First-principles data

Compound & System & Functional & Remark & Initial-state ΔBE(In 1s) vs. the In mean in the defect-free film [eV] & Initial-state ΔBE(In 1s) vs. the same atom without the defect [eV] \\
\hline
amorphous InGaZnO$_{4}$ quenched at 270 K/ps & In atom (with a share of the trapped electrons; neighbours O at 2.10, 2.16 and 2.25 Å; nearest metal In at 2.81 Å; 2.71 Å from the defect) at interstitial H (charge -1; as a hydroxyl; nearest metals Zn at 2.4 Å, Zn at 2.5 Å, In at 2.7 Å, In at 2.8 Å and Ga at 3.2 Å) & r²SCAN & not checked against measurements; a learned potential made the glass; metals trap two of the electrons, and in HSE06 such forms are almost never as stable as charge +1; without the cell's charged background, about 0.2 eV higher per unit of positive charge; with the core hole its sign may differ & 0.00 & -0.11 \\